RPBE + harmonic transition-state theory on rescaled r2SCAN geometries and vibrations predicts that bromine hopping between interstitial positions in tantalum nitride (Ta2N) (P-31m, #162) (along the fastest diffusion direction, in the (001) plane) (remark: not checked against measurements; the lowest interstitial has a host atom off its site, which may take a high barrier to reach; in the undisturbed crystal it would dissolve less, bind to vacancies more strongly and perhaps move faster; the small cell strains the interstitial, raising its energy; the small cell strains the saddle, raising its energy; most of the impurity would be trapped at vacancies, so a measured diffusivity would be lower; reaching this path from the most stable site may cost more) has a base-10 logarithm of the diffusivity D (m²/s) at 100 °C of -15.4, a base-10 logarithm of the diffusivity D (m²/s) at 400 °C of -11.9, a base-10 logarithm of the diffusivity D (m²/s) at 800 °C of -10.3, an activation energy for diffusion from the Arrhenius slope at 400 °C of 0.58 eV and a log₁₀ of the diffusivity prefactor in m²/s at 400 °C of -7.6.